Simulation summary

Q: What does DFT-PBEsol give for CaBe2Ge2-type LaPt₂Ge₂ (crystal structure from r2SCAN)?
A: The ballistic conductance per unit area across the (001) plane is 0.263 ×10¹⁵ S/m², the ballistic conductance per unit area across the (100) plane is 0.683 ×10¹⁵ S/m², the ballistic conductance per unit area across the (110) plane is 0.674 ×10¹⁵ S/m², the ballistic conductance per unit area across the (101) plane is 0.635 ×10¹⁵ S/m² and the ballistic conductance per unit area across the (111) plane is 0.647 ×10¹⁵ S/m².

Q: What does hybrid DFT (HSE06) give for WAlB (Cmcm) (r2SCAN structure, axes c < a < b)?
A: The ballistic conductance per unit area across the (111) plane is 0.359 ×10¹⁵ S/m².

Task: estimate the r²SCAN+SOC result for LiCu2Ge (Fm-3m) (r2SCAN structure).
Answer: ballistic conductance per unit area across the (001) plane 0.811 ×10¹⁵ S/m², ballistic conductance per unit area across the (110) plane 0.791 ×10¹⁵ S/m² and ballistic conductance per unit area across the (111) plane 0.807 ×10¹⁵ S/m²

Task: estimate the TASK result for orthorhombic ZrIr (Cmcm) (remark: not checked against measurements).
Answer: ballistic conductance per unit area across the (001) plane 0.360 ×10¹⁵ S/m², ballistic conductance per unit area across the (100) plane 0.617 ×10¹⁵ S/m², ballistic conductance per unit area across the (010) plane 0.207 ×10¹⁵ S/m², ballistic conductance per unit area across the (110) plane 0.610 ×10¹⁵ S/m², ballistic conductance per unit area across the (101) plane 0.558 ×10¹⁵ S/m² and ballistic conductance per unit area across the (011) plane 0.354 ×10¹⁵ S/m²

Task: estimate the DFT (r2SCAN) result for HfGe2 (Cmcm) (r2SCAN structure, axes c < a < b).
Answer: ballistic conductance per unit area across the (111) plane 0.377 ×10¹⁵ S/m²

Q: What does r²SCAN+SOC give for tetragonal TaNi₃ (crystal structure from r2SCAN)?
A: The ballistic conductance per unit area across the (001) plane is 0.514 ×10¹⁵ S/m², the ballistic conductance per unit area across the (100) plane is 0.554 ×10¹⁵ S/m², the ballistic conductance per unit area across the (110) plane is 0.603 ×10¹⁵ S/m², the ballistic conductance per unit area across the (101) plane is 0.546 ×10¹⁵ S/m² and the ballistic conductance per unit area across the (111) plane is 0.592 ×10¹⁵ S/m².

Task: estimate the DFT (r2SCAN) result for hexagonal Laves phase MgIr₂ (crystal structure from r2SCAN).
Answer: ballistic conductance per unit area across the (0001) plane 0.614 ×10¹⁵ S/m², ballistic conductance per unit area across the (101̄0) plane 0.672 ×10¹⁵ S/m², ballistic conductance per unit area across the (112̄0) plane 0.679 ×10¹⁵ S/m² and ballistic conductance per unit area across the (101̄1) plane 0.704 ×10¹⁵ S/m²

Task: estimate the LAK result for Cu3Sn (P63/mmc) (remark: not checked against measurements).
Answer: ballistic conductance per unit area across the (0001) plane 0.712 ×10¹⁵ S/m², ballistic conductance per unit area across the (101̄0) plane 0.746 ×10¹⁵ S/m², ballistic conductance per unit area across the (112̄0) plane 0.767 ×10¹⁵ S/m², ballistic conductance per unit area across the (101̄1) plane 0.774 ×10¹⁵ S/m² and orientation-averaged ballistic conductance per unit area 0.763 ×10¹⁵ S/m²

Task: estimate the DFT (r2SCAN) result for TiNiSi-type LaPtSn (relaxed using the r2SCAN functional, b the shortest axis and c the longest).
Answer: ballistic conductance per unit area across the (001) plane 0.288 ×10¹⁵ S/m², ballistic conductance per unit area across the (100) plane 0.294 ×10¹⁵ S/m², ballistic conductance per unit area across the (010) plane 0.482 ×10¹⁵ S/m², ballistic conductance per unit area across the (110) plane 0.433 ×10¹⁵ S/m², ballistic conductance per unit area across the (101) plane 0.300 ×10¹⁵ S/m² and ballistic conductance per unit area across the (011) plane 0.450 ×10¹⁵ S/m²

Task: estimate the r²SCAN+SOC result for tetragonal CaRu₂P₂ (I4/mmm) (crystal structure from r2SCAN).
Answer: ballistic conductance per unit area across the (001) plane 0.474 ×10¹⁵ S/m², ballistic conductance per unit area across the (100) plane 0.378 ×10¹⁵ S/m², ballistic conductance per unit area across the (110) plane 0.360 ×10¹⁵ S/m², ballistic conductance per unit area across the (101) plane 0.389 ×10¹⁵ S/m² and ballistic conductance per unit area across the (111) plane 0.369 ×10¹⁵ S/m²

Q: What does r²SCAN+SOC give for tetragonal Y₂Au₂In (P4/mbm) (crystal structure from r2SCAN)?
A: The ballistic conductance per unit area across the (001) plane is 0.600 ×10¹⁵ S/m², the ballistic conductance per unit area across the (100) plane is 0.253 ×10¹⁵ S/m², the ballistic conductance per unit area across the (110) plane is 0.246 ×10¹⁵ S/m², the ballistic conductance per unit area across the (101) plane is 0.573 ×10¹⁵ S/m² and the ballistic conductance per unit area across the (111) plane is 0.542 ×10¹⁵ S/m².

Task: estimate the DFT (r2SCAN) result for MnP-type IrSi (Pnma) (remark: not checked against measurements; the lattice has imaginary phonons at 295 K in one or more functionals).
Answer: ballistic conductance per unit area across the (111) plane 0.577 ×10¹⁵ S/m² and orientation-averaged ballistic conductance per unit area 0.444 ×10¹⁵ S/m²

Q: What does DFT (r2SCAN) give for B2 IrAl (crystal structure from r2SCAN)?
A: The ballistic conductance per unit area across the (001) plane is 0.324 ×10¹⁵ S/m², the ballistic conductance per unit area across the (110) plane is 0.308 ×10¹⁵ S/m² and the ballistic conductance per unit area across the (111) plane is 0.310 ×10¹⁵ S/m².

Q: What does r²SCAN+SOC give for orthorhombic Nb₃B₄ (Immm) (r2SCAN-optimized geometry with lattice parameters a < b < c)?
A: The ballistic conductance per unit area across the (111) plane is 0.725 ×10¹⁵ S/m².

Q: What does DFT (r2SCAN) give for CaNi2Si2 (I4/mmm) (remark: not checked against measurements)?
A: The ballistic conductance per unit area across the (001) plane is 0.643 ×10¹⁵ S/m², the ballistic conductance per unit area across the (100) plane is 0.831 ×10¹⁵ S/m², the ballistic conductance per unit area across the (110) plane is 0.797 ×10¹⁵ S/m², the ballistic conductance per unit area across the (101) plane is 0.829 ×10¹⁵ S/m², the ballistic conductance per unit area across the (111) plane is 0.809 ×10¹⁵ S/m² and the orientation-averaged ballistic conductance per unit area is 0.793 ×10¹⁵ S/m².

Task: estimate the hybrid DFT (HSE06) result for cubic Rh (Fm3̄m) (crystal structure from r2SCAN).
Answer: ballistic conductance per unit area across the (001) plane 2.12 ×10¹⁵ S/m², ballistic conductance per unit area across the (110) plane 2.09 ×10¹⁵ S/m² and ballistic conductance per unit area across the (111) plane 1.97 ×10¹⁵ S/m²